compound, space group, system, functional, thermopower S with 1e+18 carriers/cm³ at 300 K [uV/K], thermopower S with 1e+19 carriers/cm³ at 300 K [uV/K], thermopower S with 1e+20 carriers/cm³ at 300 K [uV/K], thermopower S with 1e+21 carriers/cm³ at 300 K [uV/K]
Li3LaBi2, P-3m1, n-type carriers, HSE06 + spin-orbit coupling, -20, -23, -41, -40